[DFT (r2SCAN)] a-InGaZnO4 (cooling rate 270 K/ps), O atom (of a hydroxyl; neighbours Ga at 1.93 Å (which has 4 O), Ga at 2.05 Å (5 O), In at 2.57 Å (5 O); H at 0.982 Å; 0.98 Å from the defect) at interstitial H (charge +1; as a hydroxyl; nearest metals Ga at 2.3 Å, Ga at 2.5 Å, In at 3.2 Å, Ga at 3.4 Å and In at 3.5 Å) (remark: not checked against measurements; a learned potential made the glass; includes a lasting rearrangement of the glass; without the cell's charged background, about 0.2 eV higher per unit of positive charge; with the core hole its sign may differ): initial-state O 1s core-level binding energy shift relative to the O average in the defect-free film = 1.66 eV, initial-state O 1s core-level shift (CLS) from the same atom's binding energy in the pristine structure = 1.25 eV